When Ge-doped polar orthorhombic Hf0.75Zr0.25O2 (Pca2₁) with Ge on 3.12% of cation sites (mechanically free, single Hf23Zr8GeO64 SQS, monodomain, long axis as 1, polarization as 3, sign of P taken from the fluorite reference) is calculated with DFT (PBEsol) (remark: not checked against measurements), the elastic modulus C44 is 85 GPa, the elastic modulus C55 is 81 GPa and the elastic modulus C66 is 122 GPa.
We ran RPBE//r²SCAN+rVV10 on S-adsorbed Au(100) (θ = 5.9 S/nm², initially adsorbate-free surface) (A = 1.34 nm² per surface cell) (remark: a rebuilt layer, which a real surface needn't reach; r2SCAN+rVV10 missed its lab check on level shifts) and found that its electronic work function is 5.32 eV and its work function change upon surface modification is 0.47 eV.
We ran ωB97M-V with measured sublimation enthalpies on the reaction Ni(EtCp)2(g) + 7/4 HCHO(g) → Ni(s) + 9/4 cyclo[C(CHCH3)CHCHCHCH](g) + 7/4 H2O(g) (remark: this method missed its lab check) and found that its ΔHr at 298 K is -0.37 eV.
We ran optB86b-vdW on r²SCAN geometries on manganese impurity atoms dissolved in hafnium metal (Hf) (space group P63/mmc, #194) (remark: the same calculation in r2SCAN missed its lab check) and found that its equilibrium activation energy for diffusion by the interstitial mechanism, relative to its most stable site is 1.21 eV.